Computed values

## Ga7AlO12 (P-1), (001) surface, ending in O over 2 Ga, O and O, from the bulk band edges
HSE06 results
E_vac − E_VBM: 8.2 eV

## C1 Cd1 F1 O3 Rb1 (P-6m2, #187), (0001) face, CdCO3 termination above RbF, from the bulk band edges
HSE06 results
E_vac − E_VBM: 7.1 eV

## γ-calcium orthosilicate (Pnma, #62), (010) face, half a layer of Ca termination above O, from the bulk band edges
r2SCAN results
E_vac − E_VBM: 5.6 eV

## Bi1 Hf1 O6 Sb1 (P-31c, #163), (10-10) face, Sb (out of HfSb) termination above half a layer of O, half a layer of O, Hf (out of HfSb) and Bi2O4, from the bulk band edges
HSE06 results
E_vac − E_VBM: 6.3 eV

## Ag2 Cu1 N4 O12 (P-1, #2), (001) face, O (out of NO) termination above O (out of NO), half a layer of O, N (out of NO), N, 2 O, Ag, Cu, Ag, 2 O, N, NO, 4 O, NO, O, NO and O, from the bulk band edges
r2SCAN results
E_vac − E_VBM: 7.5 eV

## calcium scandium oxide (CaSc2O4) (Pnma, #62), (100) face, Ca termination above O, from the bulk band edges
HSE06 results
E_vac − E_VBM: 5.4 eV

## H8 K1 N3 (C222_1, #20), (110) face, H termination above H and NH3, from the bulk band edges
r2SCAN+rVV10 results
E_vac − E_VBM: 4.1 eV

## Ba1 Ni2 S4 (P2_1/m, #11), (001) face, half a layer of BaS termination above S, from the bulk band edges
r2SCAN results
E_vac − E_VBM: 4.4 eV

## Ag3AsS4 (Pmn21), (110) surface, ending in Ag over S, from the bulk band edges
r2SCAN results
E_vac − E_VBM: 5.7 eV

## Mn1 O6 Sr2 W1 (P2_1/c, #14), (001) face, half a layer of Sr termination above O, from the bulk band edges
r2SCAN+U results
E_vac − E_VBM: 3.0 eV

## tetragonal perovskite lead(II) titanate, (100) face, half a layer of PbO termination above TiO2, from the bulk band edges
HSE06 results
E_vac − E_VBM: 5.5 eV
experiment: PbTiO3 (P4mm): ionisation energy 6.9 eV (valence band maximum relative to vacuum)

## Mn1 O8 Si2 Sr3 (P-3m1, #164), (01-11) face, half a layer of Sr termination above O, from the bulk band edges
r2SCAN+U results
E_vac − E_VBM: 3.3 eV